Q: What does SevenNet-l3i5 (machine-learned potential) give for Co8Ni3Rh5 (space group P3m1, no. 156)?
A: The energy of formation is 0.04 eV/atom.